Compound; Space group; Case; Theory; Quadrupole coupling eQVzz/h of ⁶⁷Zn [MHz]; Net spin on the atom (in its Voronoi cell) [electrons]
wurtzite ZnO; -; defect pair of a missing Zn atom and a missing O atom, charge +1, spin 1/2, about C1 symmetry, nucleus: Zn with 4 O at 1.93 to 2.00 Å, 2.0 Å from the atom with the most spin, the lower in isotropic coupling's size of 2 such; DD-PBE0 on HSE06 geometries; 17.3; 0.005
ZnGaInO4; P2/m, monoclinic; defect pair of H in an interstitial position and Zn-site Li, Ga and Zn ordered in rows, charge +1, spin 1/2, about C1 symmetry, nucleus: Zn with 4 O at 1.93 to 1.98 Å, 2.53 Å from the atom with the most spin; PBEsol on HSE06 geometries; -6.49; 0.023